| Crystal | Symmetry | System | Method | Density of states within about 0.2 eV of the Fermi energy [states/eV per atom] |
|---|---|---|---|---|
| scandium tantalum cadmium arsenide ScTaCd₂As₂ | F222, #22 | at the lattice parameters of ScTaGa₂As₂ | DFT-PBEsol | 0.703 |